First-principles data

1. Mn4Al9 [Fmm2]: DFT-r2SCAN largest local moment 3.18 μ_B, net magnetization 0.00 T, magnitude of the spin polarization at the Fermi level 0.00 %, lowest energy among non-FM spin configurations, referenced to FM -26.4 meV per magnetic atom